Formula	System	Functional	Remark	¹⁷O quadrupolar coupling constant C_Q [MHz]	Quadrupole asymmetry parameter η
a-InGaZnO₄ (cooling rate 270 K/ps)	O atom (neighbours Ga at 1.86 Å (which has 5 O), Zn at 1.94 Å (4 O), In at 2.13 Å (5 O); 2.62 Å from the defect) at an O vacancy (charge 0; the missing O was bonded to 2 Ga and 1 Zn; nearest metals Zn at 1.6 Å, Ga at 1.8 Å, Ga at 1.8 Å, Zn at 3.2 Å and In at 3.4 Å)	HSE06 on r2SCAN geometries	such values missed their lab check; a learned potential made the glass	-3.69	0.82